crystal, symmetry, system, theory, "shortest Be–N separation, defect charge 0 [Å]", displacement of Be from the lattice site in charge state 0 [Å], "shortest Be–N separation, defect charge -1 [Å]", displacement of Be from the lattice site in charge state -1 [Å]
InAl7N8, Cm, "Be on In's site, an ordered alloy", r2SCAN, 1.71, 0.41, 1.81, 0.03
GaAl7N8, Cm, "Be on Al's site, an ordered alloy, on the 4b site with 4 N neighbours at a mean 1.89 Å", DD-RSH-CAM, 1.70, 0.45, 1.81, 0.02